{"formula": "CsLiZrF6", "sg": "P312", "xc": "PBEsol", "lowest optical-branch frequency at the BZ center (negative for an imaginary mode) [cm-1]": 47.14, "mean electronic dielectric constant ε∞": 2.079, "n∞ (orientational average)": 1.442, "linear birefringence (e-ray index minus o-ray index)": -0.002}
{"formula": "FeCo7", "sg": "P-6m2", "xc": "PET-OMat-S (machine-learned potential)", "lowest optical-branch frequency at the BZ center (negative for an imaginary mode) [cm-1]": 54.40}